Computed values

optB88-vdW//rev-vdW-DF2 gives adsorbed N2 on Ir(111) bearing 1.9 preadsorbed 1,1,1,5,5,5-hexafluoroacetylacetonate (hfac) groups per nm² (1.61 nm² cell, hfac: hexafluoroacetylacetonate) (remark: the same calculation in rev-vdW-DF2 missed its lab check on clean surfaces) an adsorption energy (negative values indicate binding) of -0.47 eV.